DFT results

| Crystal | System | Method | Remark | Segregation energy from its most stable site in bulk Cu (negative if bound) (most stable site) [eV] |
|---|---|---|---|---|
| Sc solute at the Σ9 (221)[1-10] STGB in fcc Cu | segregant areal density 1.3 nm^-2 | r²SCAN | this method missed its lab check | -0.62 |